{"compound": "MgAgAlSe₃", "space_group": "Cm", "system": "-1% uniaxial deformation along [010]", "method": "HSE06", "longest Mg–X distance (X = first-shell neighbor) [angstrom]": 2.620, "⟨ε⊥⟩ [%]": 0.301}
{"compound": "MgHgZn₂TeSe₃", "space_group": "Cm", "system": "-3% biaxial strain parallel to (001)", "method": "HSE06", "longest Mg–X distance (X = first-shell neighbor) [angstrom]": 2.743, "lattice strain Δd/d0 of the (001) planes [%]": 3.560}
{"compound": "Mg3CdF8", "space_group": "Cmmm", "system": "-1.5% biaxial strain in the (100) plane", "method": "PBEsol", "longest Mg–X distance (X = first-shell neighbor) [angstrom]": 2.008, "lattice strain Δd/d0 of the (100) planes [%]": 0.794}
{"compound": "Mg₃HfTi₂Ag₆", "space_group": "Cmmm", "system": "+2% uniaxial deformation along [100]", "method": "r²SCAN", "longest Mg–X distance (X = first-shell neighbor) [angstrom]": 3.121, "⟨ε⊥⟩ [%]": -0.684}
{"compound": "MgB₄", "space_group": "Pnma", "system": "+3.6% biaxial strain parallel to (001)", "method": "HSE06", "longest Mg–X distance (X = first-shell neighbor) [angstrom]": 2.460, "lattice strain Δd/d0 of the (001) planes [%]": -2.482}
{"compound": "MgZnNa4Si2Se8", "space_group": "Amm2", "system": "at 2 GPa", "method": "HSE06", "longest Mg–X distance (X = first-shell neighbor) [angstrom]": 2.559, "dilatation ΔV/V [%]": -4.924}
{"compound": "MgLa₂Co₂", "space_group": "Cmmm", "system": "+2.4% uniaxial deformation along [001]", "method": "PBEsol", "longest Mg–X distance (X = first-shell neighbor) [angstrom]": 3.011, "⟨ε⊥⟩ [%]": -0.871}
{"compound": "Ti₅Mg₂", "space_group": "C2/m", "system": "+1.5% uniaxial deformation along [010]", "method": "r²SCAN", "longest Mg–X distance (X = first-shell neighbor) [angstrom]": 3.024, "⟨ε⊥⟩ [%]": -0.594}
{"compound": "Mg₂Au₂Ga", "space_group": "Immm", "system": "+2% biaxial strain parallel to (010)", "method": "r²SCAN", "longest Mg–X distance (X = first-shell neighbor) [angstrom]": 3.633, "lattice strain Δd/d0 of the (010) planes [%]": -1.662}
{"compound": "Sn₂MgO₃", "space_group": "Pmn2₁", "system": "-1% biaxial strain parallel to (001)", "method": "r²SCAN", "longest Mg–X distance (X = first-shell neighbor) [angstrom]": 1.923, "lattice strain Δd/d0 of the (001) planes [%]": 0.818}
{"compound": "Mg₂GeSiO₆", "space_group": "Cc", "system": "+1.2% uniaxial deformation along [001]", "method": "r²SCAN", "longest Mg–X distance (X = first-shell neighbor) [angstrom]": 2.470, "⟨ε⊥⟩ [%]": -0.196}
{"compound": "Mg₂MoO₅", "space_group": "Cmcm", "method": "r²SCAN", "longest Mg–X distance (X = first-shell neighbor) [angstrom]": 2.290}
{"compound": "CsMg₂Cu₂As₃", "space_group": "Pmmm", "method": "r²SCAN", "longest Mg–X distance (X = first-shell neighbor) [angstrom]": 2.946}
{"compound": "HgMg₂Zn₂SeTe₄", "space_group": "Cm", "system": "-1% biaxial strain parallel to (010)", "method": "r²SCAN", "longest Mg–X distance (X = first-shell neighbor) [angstrom]": 2.773, "lattice strain Δd/d0 of the (010) planes [%]": 0.860}
{"compound": "Mg₂Ir₂Ga₃", "space_group": "C2/m", "system": "-2.4% biaxial strain parallel to (001)", "method": "r²SCAN", "longest Mg–X distance (X = first-shell neighbor) [angstrom]": 3.283, "lattice strain Δd/d0 of the (001) planes [%]": 2.632}
{"compound": "Zn₂GaMg", "space_group": "Pmma", "system": "-2% uniaxial deformation along [001]", "method": "r²SCAN", "longest Mg–X distance (X = first-shell neighbor) [angstrom]": 3.056, "⟨ε⊥⟩ [%]": 0.649}
{"compound": "MgCu₂SiS₄", "space_group": "Pmn2₁", "system": "+0.75% biaxial strain parallel to (100)", "method": "HSE06", "longest Mg–X distance (X = first-shell neighbor) [angstrom]": 2.476, "lattice strain Δd/d0 of the (100) planes [%]": -0.676}
{"compound": "Mg₂CrTaN₄", "space_group": "P2/m", "system": "+0.75% uniaxial deformation along [100]", "method": "HSE06", "longest Mg–X distance (X = first-shell neighbor) [angstrom]": 2.220, "⟨ε⊥⟩ [%]": -0.127}
{"compound": "high-pressure clinoenstatite (MgSiO₃)", "system": "+1% biaxial strain parallel to (100)", "method": "r²SCAN", "longest Mg–X distance (X = first-shell neighbor) [angstrom]": 2.382, "lattice strain Δd/d0 of the (100) planes [%]": -0.340}
{"compound": "MgCdZn2O4", "space_group": "Pm", "system": "+1% biaxial strain in the (010) plane", "method": "PBEsol", "longest Mg–X distance (X = first-shell neighbor) [angstrom]": 2.008, "lattice strain Δd/d0 of the (010) planes [%]": -1.125}